First-principles data

La<sub>5</sub>Ru<sub>3</sub>Ga<sub>2</sub> (I2<sub>1</sub>3, cubic) was studied in r2SCAN meta-GGA, where its superconducting temperature at other mu star (0.10) equals 4.6 K and its superconducting temperature at other mu star (0.16) equals 2.6 K. Within r²SCAN + spin-orbit coupling, Cu2CdGeTe3Se (Cm) (remark: The undoped crystal's own electrons and holes change the coefficient by 10 μV/K or more up to 10¹⁹ per cm³ at 300 K, up to 10²⁰ at 600 K and up to 10²⁰ at 900 K, and the second set's often at heavier doping and lower temperature too. Those values, of which some even have their sign reversed, hang on the gap, and on giving electrons and holes the same relaxation time. r2SCAN usually makes a gap too narrow. HSE06 gives these bands a gap of 0.52 eV) is found to have a undoped Seebeck coefficient (third, 300 K) of -95 μV/K, a undoped Seebeck coefficient (third, 600 K) of -81 μV/K and a undoped Seebeck coefficient (third, 900 K) of -71 μV/K. B2 ScAl (Pm-3m, cubic) was studied in r2SCAN meta-GGA, where its phonon-limited resistivity at 300 K equals 15.0 μΩ cm. K<sub>2</sub>PbP<sub>4</sub>O<sub>12</sub> (I-4, tetragonal) was studied in r2SCAN meta-GGA, where its elastic constant (C11) equals 61.0 GPa, its elastic constant (C12) equals 8.7 GPa, its elastic constant (C13) equals 13.9 GPa, its elastic constant (C33) equals 62.5 GPa, its elastic constant (C44) equals 18.9 GPa and its elastic constant (C66) equals 17.0 GPa. Within r²SCAN + spin-orbit coupling, AgCuO<sub>2</sub> (C2/m, monoclinic) (remark: The undoped crystal's own electrons and holes change the coefficient by 10 μV/K or more up to 10²⁰ per cm³ at 300 K, up to 10²¹ at 600 K and up to 10²¹ at 900 K, and the second set's often at heavier doping and lower temperature too. Those values, of which some even have their sign reversed, hang on the overlap, and on giving electrons and holes the same relaxation time. r2SCAN can close a real gap. HSE06 gives these bands a gap of 0.83 eV) is found to have a undoped Seebeck coefficient (300 K) of -21 μV/K, a undoped Seebeck coefficient (600 K) of -20 μV/K and a undoped Seebeck coefficient (900 K) of -21 μV/K. Within r²SCAN+U, Ni<sub>6</sub>O<sub>7</sub> (P-1, triclinic) is found to have a formation energy of -1.10 eV per atom. Sr5V3O12Cl (P63/m) was studied in HSE06 hybrid DFT, where its electronic permittivity equals 3.23, its refractive index equals 1.80, its birefringence equals 0.012, its reflectance below the gap equals 0.081 and its electronic polarisability equals 33.6 Å³ per formula unit. Ba<sub>3</sub>LaRhO<sub>6</sub> (R-3c, rhombohedral) (T = 600 K) was studied in r2SCAN meta-GGA, where its frequency below which heat is carried (50%) equals 57 cm-1 and its frequency below which heat is carried (90%) equals 166 cm-1. ordered W<sub>0.5</sub>Mo<sub>0.5</sub>Se<sub>2</sub> (P-6m2, hexagonal) was studied in r²SCAN+rVV10, where its thermal expansion at 300 K (a) equals 6.7 ppm/K, its thermal expansion at 300 K (b) equals 6.7 ppm/K and its thermal expansion at 300 K (c) equals 9.6 ppm/K. Within HSE06 + spin-orbit coupling, electrons as charge carriers in SnAgLa3S7 (P63) is found to have a Seebeck coefficient at 600 K (doping 1e+18 per cm³) of -654 μV/K, a Seebeck coefficient at 600 K (doping 1e+19 per cm³) of -456 μV/K, a Seebeck coefficient at 600 K (doping 1e+20 per cm³) of -264 μV/K and a Seebeck coefficient at 600 K (doping 1e+21 per cm³) of -96 μV/K. MgTiSiO<sub>5</sub> (Cc, monoclinic) was studied in r2SCAN meta-GGA, where its vibrational free energy (50 K) equals 84 meV/atom, its vibrational free energy (100 K) equals 83 meV/atom, its vibrational free energy (200 K) equals 77 meV/atom, its vibrational free energy (298 K) equals 64 meV/atom, its vibrational free energy (600 K) equals -7 meV/atom and its vibrational free energy (1000 K) equals -155 meV/atom. Within r²SCAN+U, YMnAlO5 (Pbam) (at 600 K) is found to have a frequency below which heat is carried in 100 nm grains (50%) of 102 cm-1 and a frequency below which heat is carried in 100 nm grains (90%) of 352 cm-1.